Computed values

With r²SCAN+rVV10, we obtain for perovskite BaZrO3 with 2 Al for Zr and 1 O vacancy in 8 formula units (lowest arrangement found, stress-free, space group Amm2) (remark: not checked against measurements; its symmetry isn't settled) a mean bond length of Ba of 2.921 Å, a shortest bond of Ba of 2.853 Å, an effective coordination number of Ba of 11.4, a largest displacement of Ba from its ideal site of 0.05 Å, a mean bond length of Zr of 2.088 Å and a shortest bond of Zr of 2.042 Å.
With r²SCAN+rVV10, we obtain for perovskite-phase BaTiO3 with Mg occupying 1 of the Ti sites and La occupying 2 of the Ba sites in 8 formula units (most stable ordering identified (Cm), optimized at zero stress) (remark: not checked against measurements) a mean bond length of Ba of 2.838 Å, a shortest bond of Ba of 2.744 Å, an effective coordination number of Ba of 11.9, a largest displacement of Ba from its ideal site of 0.09 Å, a mean bond length of La of 2.693 Å and a shortest bond of La of 2.501 Å.